Calculations on a freestanding sheet of HfMoTe4 (biaxially strained in plane by -0.8%) with DFT-r2SCAN yield a work function Φ of 5.35 eV.
With PBE0@PBE, we obtain for orthorhombic TlAsI4 (Cmmm) a calculated direct gap Eg,dir of 1.591 eV.
With rVV10, we obtain for hexagonal WO2 (P63/mmc) a calculated band gap of 0.99 eV.
With DFT-PBEsol, we obtain for NaLiS2 (P3m1) a formation enthalpy of -0.89 eV/atom.